Zn2CdMn3 in Cmmm; MACE-MPA-0 (machine-learned potential); lowest ω_opt(Γ) (< 0 if imaginary): 105.6 cm⁻¹
TiAlP2 in P-4m2; SevenNet-l3i5 (machine-learned potential); lowest ω_opt(Γ) (< 0 if imaginary): 115.4 cm⁻¹
AgNaClBr in R3m, +1% biaxial strain in the (0001) plane; DFT (PBE); lowest ω_opt(Γ) (< 0 if imaginary): 54.26 cm⁻¹; ⟨ε∞⟩: 3.630
1H-CaAlSi in P-6m2, +1.5% biaxial strain in the (0001) plane, other dimensions held; DFT (r2SCAN); lowest ω_opt(Γ) (< 0 if imaginary): 121.1 cm⁻¹
NbSiC2 in P63mc; PET-OMat-S (machine-learned potential); lowest ω_opt(Γ) (< 0 if imaginary): 81.04 cm⁻¹
BC8 Si, at 3 GPa; DFT (PBE); lowest ω_opt(Γ) (< 0 if imaginary): 152.0 cm⁻¹
ordered Cd0.25Hg0.75Te in P-4m2; WC; lowest ω_opt(Γ) (< 0 if imaginary): 26.77 cm⁻¹
Cd7S4Se3 in R3m; PET-OMAD-S+D3(BJ) (machine-learned potential); lowest ω_opt(Γ) (< 0 if imaginary): 17.71 cm⁻¹
ordered Ge0.25Si0.75 in P-4m2, on the lattice of SnSi3; DFT (PBEsol); lowest ω_opt(Γ) (< 0 if imaginary): 131.8 cm⁻¹
CoPb2N2 in I4/mmm; MACE-MPA-0 (machine-learned potential) (remark: not the ground state); lowest ω_opt(Γ) (< 0 if imaginary): -99.29 cm⁻¹
TiSiN2O in Cc; MACE-MPA-0 (machine-learned potential); lowest ω_opt(Γ) (< 0 if imaginary): 101.8 cm⁻¹
InGa2P3 in P3m1; DFT (PBEsol); lowest ω_opt(Γ) (< 0 if imaginary): 56.33 cm⁻¹